According to r²SCAN, NaGeTaO5 in C2/c has a heat of formation of -2.50 eV/atom. According to r²SCAN+rVV10, Sr3P2S8 in R-3c has a heat of formation of -1.43 eV/atom. According to r²SCAN+rVV10, TlGdS2 in R-3m, no. 166 has a heat of formation of -1.69 eV/atom. According to r²SCAN+U, Nd2Co(SO4)2(TeO3)2 in P-1, no. 2 has a heat of formation of -2.12 eV/atom. According to r²SCAN, Ag3AsS4 in I-42m, no. 121 has a heat of formation of -0.14 eV/atom. According to r²SCAN, Sr6ScGa(BO3)6 in R-3, no. 148 has a heat of formation of -3.04 eV/atom. According to r²SCAN, Mg3PdO2(BO3)2 in C2/m, no. 12 has a heat of formation of -2.41 eV/atom. According to r²SCAN, ScV2O4 in I4_1/amd, no. 141 has a heat of formation of -2.95 eV/atom.